- Yb2Pd2In (P4/mbm): r²SCAN-L density of states within about 0.4 eV of the Fermi level 0.367 states/eV per atom
- Sc4TaS2 (Cmcm, no. 63): OFR2 density of states within about 0.4 eV of the Fermi level 0.839 states/eV per atom
- Hf3Te2 (I4/mmm), Pb substituting for Hf (13-fold site), 1 in 15: r²SCAN+D3(BJ) substitution energy 1.85 eV
- Rh2Cu5 (P-1, no. 2), v_Rh^0, periodic cell with 28 atoms: r²SCAN density of states within about 0.4 eV of the Fermi level 0.839 states/eV per atom